We ran r2SCAN+rVV10//rev-vdW-DF2 on cyclo-C(CH2CH3)CH2CH2CHCH adsorbed on Ir(100) (remark: the same calculation in rev-vdW-DF2 missed its lab check) and found that its formation energy (against CH4(g) and H2(g)) is 4.64 eV.
We ran r²SCAN on the F dopant at the O site of amorphous In-Zn-O with cation ratio In:Zn = 5:1 (O site, first coordination shell in the undefected structure: 3 In at 2.06, 2.13, 2.24 Å) (remark: a learned potential made the glass; not checked against measurements; one site in one model) and found that its Fermi level, counted upwards from the conduction band minimum, at which the ion takes two electrons and parts into a neutral O vacancy and a distant ion (charge +1) is 1.01 eV.
When an interstitial O atom in cubic aluminium antimonide (AlSb) in F-43m (charge-neutral) is calculated with r²SCAN, the distance from O to Al (the nearest Al) is 1.69 Å, the distance from O to Sb (the nearest Sb) is 1.94 Å, the distance from O to Sb (the 2nd nearest Sb) is 3.26 Å and the distance from O to Al (the 2nd to 3rd nearest Al) is 3.40 Å.
We ran binary-encounter-Bethe (BEB) theory on G0W0 levels//ωB97X-D3(BJ) on gaseous iPrOH (name: isopropanol) (remark: not checked against measurements) and found that its electron energy at the peak of the ionization cross section is 79 eV.
When Se at the O position in α-molybdic oxide in Pnma (Wyckoff 4c, CN = 1 (Mo), d_avg = 1.67 Å) is calculated with r2SCAN+rVV10, the Bader charge of the Se atom (defect charge +6) is 2.18 e, the Bader charge of the Se atom (defect charge +4) is 1.23 e, the Bader charge of the Se atom (defect charge +2) is 0.57 e and the Bader charge of the Se atom (defect charge 0) is -0.10 e.
We ran GGA-PBEsol on Ti interstitial migration in cubic boron monoarsenide (path: the lowest for long-range travel, charge 0) (remark: not checked against measurements) and found that its migration barrier is 3.05 eV, its migration volume (positive if pressure raises the barrier) is 7.0 Å³, its slope of the migration barrier with tensile biaxial strain in the (001) plane (minimum over orientations) is -121 meV/%, its slope of the migration barrier with tensile biaxial strain in the (001) plane (maximum over orientations) is -74 meV/%, its slope of the migration barrier with tensile strain under uniaxial stress along [110] (minimum over orientations) is -157 meV/% and its slope of the migration barrier with tensile strain under uniaxial stress along [110] (maximum over orientations) is 75 meV/%.
When an Ag substitutional in diamond-cubic germanium in Fd-3m (at the measured lattice, charge -2, spin 1/2, about Cs symmetry, nucleus: Ge with 3 Ge at 2.41 to 2.45 Å and 1 Ag at 2.43 Å, 3.95 Å from the atom with the most spin, mean of 2 alike) is calculated with r2SCAN on HSE06 geometries (remark: probably depends on the cell's size; sensitive to the k-mesh; the isotropic part lacks core polarization), the isotropic ⁷³Ge hyperfine coupling a is -19.9 MHz and the axial ⁷³Ge hyperfine coupling b (A∥ = a + 2b) is -2.61 MHz.
We ran r2SCAN+rVV10//rev-vdW-DF2 on CoCp2 adsorbed on Al/Co-terminated CoAl(110) (remark: the same calculation in rev-vdW-DF2 missed its lab check on binding energies; the program warned about an electronic state; the slab's lower magnetic state isn't used) and found that its harmonic free energy of adsorption at 10 Pa (200 °C) is -0.06 eV.